First-principles data

| Compound | Symmetry | Case | Functional | Remark | Result |
|---|---|---|---|---|---|
| gas-phase abstraction Ru(C6H6)(chd) + Br → Ru(cyclo[CH2CHCHCHCHCH])(C6H6) + HBr | - | chd: 1,3-cyclohexadiene | ωB97X-D3(BJ) | - | ΔS‡ (298 K, 1 bar, doublet path, vs. separated reactants) -134.6 J/(mol K); ΔZPVE from the separated reactants to the doublet TS -17.5 kJ/mol |
| pristine (111) facet of Rh | - | ordered monolayer of the amine C10H6F17N (R-NH2 → RNH2*, R = 1H,1H,2H,2H-perfluorodecyl), 3.22 molecules per square nanometre, with 2 in the computational cell | optB88-vdW on rev-vdW-DF2 geometries | not checked against measurements; noisy by about 0.05 eV | bare-surface work function Φ<sub>0</sub> 5.46 eV |
| amorphous Ga-Zn-O with Ga:Zn = 1:2 | - | Zn atom (bonded to 4 O; 3.98 Å from the defect) at an O vacancy holding two H (charge +2; as one H on metal and a hydroxyl; the missing O was bonded to 1 Ga and 3 Zn; nearest metals Ga at 1.7 Å, Zn at 2.3 Å, Zn at 2.8 Å, Zn at 3.0 Å and Zn at 3.4 Å) | HSE06 on r2SCAN geometries | such values missed their lab check; a learned potential made the glass | C_Q(⁶⁷Zn) -28.1 MHz |
| an O vacancy with added 2 H near the interface of amorphous ZrO2 on amorphous SiO2 | - | 1.2 Å into the amorphous ZrO2 from interface 1 | r2SCAN | one site in one model; a metastable level in HSE06; the passivant doesn't stay bonded at the defect; the defect moves or rebonds away from this site; a nearby site is lower; a lower state of another sort isn't counted; the same calculation in HSE06 missed its lab check | +4/+3 CTL referenced to the VBM of amorphous ZrO<sub>2</sub> 2.97 eV |
| [Ta(C<sub>6</sub>H<sub>6</sub>NO<sub>6</sub>)(OH)<sub>2</sub>(H<sub>2</sub>O)](aq) | - | pentagonal bipyramidal, singlet, ligand bound by 1 amine N and 3 carboxyl O; ligand, in any protonation state: nitrilotriacetate | ωB97M-V/SMD//B3LYP-D4 with 12 explicit outer waters | - | Σq_IAO(outer H2O) 0.08 e |
| stibnite (Sb<sub>2</sub>S<sub>3</sub>) | - | ruthenium at an interstitial site (Ru<sub>i</sub>) | r2SCAN+rVV10 with HSE06 band edges | a lower state may be missing; a charge may not be stable | maximum stable charge state 6 e |
| a-SiO<sub>2</sub> with 4.1 surface OH sites per nm² | - | band of the Si-O stretch of OH bonded to Si (the lower in wavenumber of 2 such; 2 modes per cell) at the reacting site after the step O-H* + SiMe3(OEt) → O-SiMe2(OEt)* + CH4, 1.5 nm² supercell | rev-vdW-DF2 | such values missed their lab check in r2SCAN+rVV10; one small patch, and a learned potential made the glass; the product may have lower forms | harmonic band position averaged over modes with intensities as weights 925 cm⁻¹ |
| amorphous In-Ga oxide (In:Ga = 1:5) | - | Ga atom (bonded to 4 O at 1.81 to 1.87 Å), defect-free, quenched sample 4 | HSE06 on r2SCAN geometries | such values missed their lab check; a learned potential made the glass | ⁷¹Ga NMR quadrupolar coupling parameter C_Q 10.6 MHz |
| hexagonal La<sub>2</sub>O<sub>3</sub> | - | silicon–silicon complex (Si<sub>La</sub>–Si<sub>La</sub>), charge 0, C1 but nearly Cs symmetry, local vibrational mode: the 4th highest of 6 | r2SCAN | its lab check passed, but had no case like this | harmonic frequency 775 cm⁻¹; harmonic vibrational frequency ω after ²⁸Si-to-³⁰Si isotopic substitution of the defect's two Si atoms 770 cm⁻¹ |
| paratellurite (TeO<sub>2</sub>) | - | substitutional vanadium on the tellurium site | r2SCAN | - | number of singly occupied orbitals in the +1 charge state 0.0; number of singly occupied orbitals in the 0 charge state 1; number of singly occupied orbitals in the -2 charge state 1; number of singly occupied orbitals in the -3 charge state 2; μ_V in the PAW sphere at defect charge state q = 0 0.92 μ_B; μ_V in the PAW sphere at defect charge state q = -2 0.98 μ_B |
| amorphous In-Zn oxide (In:Zn = 1:2) | - | O atom (bonded to 1 In and 3 Zn; 3.05 Å from the defect) at two interstitial H from a split H2 (charge 0; as one H on metal and a hydroxyl; the metals nearest to either H are Zn at 1.6 Å, Zn at 2.4 Å, Zn at 2.4 Å, Zn at 2.5 Å and In at 2.6 Å) | r2SCAN | such values missed their lab check; a learned potential made the glass | ¹⁷O QCC (C_Q) 2.64 MHz; asymmetry parameter η of the electric field gradient tensor 0.66 |
| ZrO2 | Pca21 | interstitial Co | r2SCAN | a lower state may be missing | number of singly occupied orbitals in the -3 charge state 0.0 |
| otherwise H-terminated Si(110) | - | band of the Si-N stretch of NH2 bonded to Si (one mode per cell) at the reacting site after the step NH3(g) → NH2* + H* (at two bonded surface atoms (bare Si and bare Si)), 1.3 nm² supercell | rev-vdW-DF2 | not checked against measurements; the product may have lower forms | infrared intensity per cell for polarization perpendicular to the surface 7.3 km/mol |
| Mo(CO)₅* → Mo(CO)₄* + CO* on the Mo/Si-terminated tetragonal MoSi₂(110) surface | - | - | r2SCAN+rVV10//rev-vdW-DF2 | this method puts whole depositions too far uphill; a pose with a barely broken bond is lower; a ligand is bound by another atom than usual | reaction energy with each species adsorbed separately -1.37 eV |
| near-interface Ga vacancy, SiO<sub>2</sub> on (1-100) GaN | - | in GaN, 1.5 Å from interface 2, bonded to 4 N atoms | HSE06 | one site in one model; a metastable level; the defect moves or rebonds away from this site; this method missed its lab check | depth of the (+2/+1) level below the GaN conduction band minimum 2.56 eV; +2/+1 CTL referenced to the VBM of amorphous SiO<sub>2</sub> 1.93 eV; conduction band minimum of amorphous SiO<sub>2</sub> minus the (+2/+1) charge transition level 5.55 eV |
| rutile GeO<sub>2</sub> | - | V<sub>Ge</sub>-mediated Zr<sub>Ge</sub> diffusion, path: the lowest for long-range travel along one line, charge -4 | r2SCAN | a rival form or path lies close; not checked against measurements | E<sub>m</sub>(ΔV/V<sub>0</sub> = -1.5%, hydrostatic strain) 3.260 eV; E<sub>m</sub>(ΔV/V<sub>0</sub> = +1.5%, hydrostatic strain) 3.212 eV; migration barrier E<sub>m</sub> (ε<sub>biaxial</sub> = -2%, (001) plane) 2.973 eV; migration barrier E<sub>m</sub> (ε<sub>biaxial</sub> = +2%, (001) plane) 3.415 eV; migration energy at -1% strain under uniaxial stress along [100], most favorable orientation 3.159 eV; migration energy at +1% strain under uniaxial stress along [100], most favorable orientation 3.222 eV |